DFT results

crystal & space group & system & theory & remark & result \\
\hline
baddeleyite-type hafnium oxide & - & rhenium on the hafnium site (Re$_{\mathrm{Hf}}$), net magnetization 3 μB (q = -2), 2 μB (q = -3), metastable geometry for q = -3 & HISS & one charge is never the lowest (negative U); the spin is unsure; the host also self-traps holes; such values missed their lab check & free-to-bound emission linewidth at 0 K (hole capture in charge state -3) 0.49 eV \\
4H-silicon carbide & - & interstitial iron atom (Fe$_{\mathrm{i}}$), net magnetization 3 μB (q = +1), 2 μB (q = 0), metastable geometry for q = 0 & HISS & such values missed their lab check & PL band width W(0 K) for electron capture by the +1 state 0.36 eV; free-to-bound emission linewidth at 0 K (hole capture in charge state 0) 0.42 eV \\
beta-Si3N4 & P63/m & Pt on Si's site, net spin 1 μB at charge -1 and 0 μB at charge -2 & r2SCAN & the spin is unsure; such values missed their lab check & PL band width W(0 K) for electron capture by the -1 state 0.45 eV; free-to-bound emission linewidth at 0 K (hole capture in charge state -2) 0.49 eV \\
wurtzite GaN & P63mc & interstitial W, net spin 1 μB at charge +1 and 0 μB at charge 0 & HISS & the same atoms are lower as another defect; such values missed their lab check & free-to-bound emission linewidth at 0 K (hole capture in charge state 0) 0.36 eV \\
diamond cubic Si & Fd-3m & Te on Si's site, net spin 1 μB at charge +1 and 0 μB at charge 0 & DD-r2SCAN & such values missed their lab check & PL band width W(0 K) for electron capture by the +1 state 0.05 eV; free-to-bound emission linewidth at 0 K (hole capture in charge state 0) 0.06 eV \\